First-principles data

## CrGeO$_3$ (Pmma), FM
MS-PBEl results
density of states N(E) averaged over approximately E$_F$ ± 0.2 eV: 0.236 states/eV per atom
spin polarization around the Fermi energy: 68.49 %
largest single-site spin moment (m$_{max}$): 3.583 μ_B

## Zr3Ga3Al2 (Pmmm), +1.5% biaxial strain in the (100) plane, other dimensions held
r²SCAN-L results
density of states N(E) averaged over approximately E$_F$ ± 0.2 eV: 0.494 states/eV per atom
strain-induced change in total energy: 4.363 meV/atom
half-trace of the in-plane stress tensor (compression negative): 3.178 GPa

## Nb$_7$Mo (P4/mmm)
r²SCAN+D3(BJ) results
density of states N(E) averaged over approximately E$_F$ ± 0.2 eV: 1.219 states/eV per atom

## Cu$_5$Zn$_2$Ga (I4/mmm), +1.2% strain applied along the [110] axis
r2SCAN meta-GGA results
density of states N(E) averaged over approximately E$_F$ ± 0.2 eV: 0.264 states/eV per atom
strain-induced change in total energy: 0.299 meV/atom
stress along the uniaxial loading direction (positive for tension): -0.483 GPa